monoclinic AsGa₃S₃ (space group Cm); r²SCAN shifted to the HSE06 gap; refractive index extrapolated to infinite wavelength 2.54; optical permittivity ε_opt 6.44; n at 589 nm 2.73; static electronic birefringence 0.017; Δn at 589 nm 0.030; direct optical absorption onset E_onset at 1 μm⁻¹ 2.50 eV
orthorhombic Ba-Au-Sn compound Ba₂Au₂Sn₃ (space group Cmcm); DFT-r2SCAN; Fermi-level DOS including spin-orbit effects 0.36 per eV per atom
orthorhombic lithium silver zinc fluoride (Li₂AgZnF₈) (space group Cmmm); DFT-r2SCAN; ε″ (interband, 0.5 eV) 0.14; ε″ (interband, 0.75 eV) 2.3; ε″ (interband, 1 eV) 1.6; ε″ (interband, 1.25 eV) 0.58; ε″ (interband, 1.5 eV) 1.1; ε″ (interband, 2 eV) 2.9
tetragonal lanthanum nickel telluride (La₅Ni₂Te) (space group I4/mcm); DFT-r2SCAN; orbital-resolved DOS at E_F for La 5d (eV⁻¹ per La atom) 0.96; orbital-resolved DOS at E_F for La 4f (eV⁻¹ per La atom) 0.11; orbital-resolved DOS at E_F for Ni 3d (eV⁻¹ per Ni atom) 0.41; orbital-resolved DOS at E_F for Te 5s (eV⁻¹ per Te atom) 0.027; orbital-resolved DOS at E_F for Te 5p (eV⁻¹ per Te atom) 0.11
tetragonal Ca-Pd-Zn-Ga compound Ca₂Pd₃ZnGa₄ (space group P4̄m2); DFT-r2SCAN; unscreened plasma frequency 5.46 eV; rms band velocity at the Fermi level 6.79 ×10⁵ m/s; ρ·λ 11.9 ×10⁻¹⁶ Ω m²; ω_p,min 4.31 eV; max. plasma freq. 5.94 eV; product of resistivity and electron mean free path along the most favourable axis 9.79 ×10⁻¹⁶ Ω m²
La8Co3Ir2 (space group C2/m); DFT-r2SCAN; mean Bader effective charge Q_B of La 1.06 e; mean Bader effective charge Q_B of Co -1.48 e; mean Bader effective charge Q_B of Ir -2.01 e
orthorhombic Ca-Al compound Ca₂₈Al₁₁ (space group Imm2); DFT-r2SCAN; orbital-resolved DOS at E_F for Ca 3d (eV⁻¹ per Ca atom) 0.15; orbital-resolved DOS at E_F for Al 3p (eV⁻¹ per Al atom) 0.15
monoclinic BaCuP₃Si₂ (space group P2₁/m); DFT-HSE06; theoretical E_g^dir 1.81 eV; theoretical energy gap including spin-orbit interaction 1.12 eV
La3Au2Zn2Ge4 (space group Immm); DFT-r2SCAN; ρλ figure of merit along the worst transport axis 66.4 ×10⁻¹⁶ Ω m²
monoclinic F₆Ge₂Zn (space group C2/c); r²SCAN+rVV10 shifted to the HSE06 gap; refractive index extrapolated to infinite wavelength 1.57; optical permittivity ε_opt 2.46; n at 589 nm 1.59; static electronic birefringence 0.023; Δn at 589 nm 0.029; ν_d 34
hexagonal AsCa₂Cu₂P (space group P6̄m2); DFT-r2SCAN; compression modulus 75 GPa
rhombohedral platinum rhodium telluride (Pt₃RhTe₈) (space group R3̄m); r²SCAN+rVV10; 450 nm reflectance 47 %; 550 nm reflectance 50 %; 633 nm reflectance 48 %; 650 nm reflectance 47 %